Formula & Space group & Case & Method & Remark & Result \\
\hline
tetragonal Zn$_{4}$PbS$_{3}$Te$_{2}$ & I4/mmm & on the lattice of PbCd4S3Te2 & r2SCAN & doubtful: the result may have an error that comes from the set-up or the analysis & mean distance from the Zn site to its 6 nearest neighbours 2.914 Å \\
hexagonal W$_{3}$N & P6$_{3}$22 & at 3 GPa & PBEsol & - & density of states within about 0.2 eV of the Fermi level 0.524 states/eV per atom \\
cubic SnCoPd$_{2}$ & F-43m & - & PBEsol & - & energy of formation -0.17 eV per atom \\
tetragonal Ni$_{6}$Pd$_{2}$CoFe$_{3}$ & P4mm & - & PBEsol & - & computed band gap 0.00 eV \\
InAlBAs3 & P3m1 & P3m1 order with 50% unlike pairs & LDA & doubtful: it includes the strain energy of another functional's geometry & energy relative to the P3m1 order with 33% unlike pairs -42.43 meV/atom \\
trigonal Al$_{6}$Ag$_{2}$CoRu & P3m1 & - & r2SCAN & - & volume 15.8 Å³ per atom \\
tetragonal Bi$_{2}$AgPd$_{9}$ & P4/mmm & - & HSE06 & - & energy of formation -0.34 eV per atom \\
trigonal W$_{3}$TaSe$_{7}$Te & P3m1 & - & rev-vdW-DF2 & - & volume 21.9 Å³ per atom \\
trigonal MoTaSi$_{2}$C$_{4}$ & P3m1 & P3m1 order with 40% unlike pairs & r2SCAN & - & lattice constant a 3.163 Å; lattice constant c 11.07 Å; density 6.597 g/cm³; mean distance to the nearest neighbour 1.947 Å \\
monoclinic SiSe$_{2}$ & C2 & - & LDA & - & computed smallest direct gap 2.103 eV \\
rhombohedral Ti$_{2}$SnSrO$_{6}$ & R3 & - & r2SCAN & - & hole mass (harmonic mean over directions) 1.005 m_e; shear modulus (Hill average) 40.12 GPa; Young's modulus (Hill average) 102.1 GPa; elastic constant C11 204.5 GPa; elastic constant C12 93.78 GPa \\
orthorhombic ordered Nb$_{2}$WSi$_{1.5}$Ge$_{0.5}$ & Amm2 & - & r2SCAN & - & volume 15.5 Å³ per atom \\
monoclinic Ga$_{6}$InP$_{4}$Sb$_{3}$ & Cm & +1% uniaxial strain along [010] & PBEsol & - & onset of strong absorption (10 per μm) 1.633 eV; reflectance at 589 nm 43.98 %; refractive index at 589 nm 4.532; extinction coefficient at 589 nm 1.324; refractive index at 193 nm 0.879; extinction coefficient at 193 nm 2.468 \\
tetragonal GaAu$_{4}$Ca$_{5}$ & P4/mmm & - & HSE06 & - & computed band gap 0.00 eV \\
tetragonal NiOsZr$_{6}$ & I4/mmm & - & optPBE-vdW & doubtful: it includes the strain energy of another functional's geometry & energy of formation -0.26 eV per atom \\
monoclinic HfSi$_{2}$O$_{6}$ & C2 & - & LDA & - & computed band gap 5.08 eV \\
hexagonal FeTa$_{6}$P$_{2}$ & P-62m & - & PET-OMat-S (machine-learned potential) & - & volume 15.8 Å³ per atom \\
NaCl-type ZnTe & - & - & v2-sregTM & - & density of states within about 0.2 eV of the Fermi level 0.495 states/eV per atom; mean Fermi velocity 5.950 10⁵ m/s \\
monoclinic FeTe$_{3}$ & P2$_{1}$/m & - & HSE06 & doubtful: it includes the strain energy of another functional's geometry & energy of formation 0.32 eV per atom \\
tetragonal NiZnN & P4/mmm & - & vdW-DF2 & - & volume 12.3 Å³ per atom \\
cubic VHfBaSrO$_{6}$ & F-43m & - & LDA & - & net moment 0.10 μB per atom \\
tetragonal Pd$_{3}$Pt$_{2}$ & I4/mmm & - & HSE06 & - & computed band gap 0.00 eV \\
Pb3Ti2O5F4 & I4/mmm & - & PBEsol & - & hole mass (harmonic mean over directions) 1.564 m_e \\
orthorhombic Pd$_{2}$Co$_{3}$Fe$_{3}$ & Fmmm & - & SevenNet-l3i5 (machine-learned potential) & - & shear modulus (Hill average) 71.10 GPa; Young's modulus (Hill average) 187.0 GPa; Poisson's ratio (Hill average) 0.315; longitudinal speed of sound in a polycrystal 5.316 km/s; transverse speed of sound in a polycrystal 2.763 km/s; elastic Debye temperature 397.5 K \\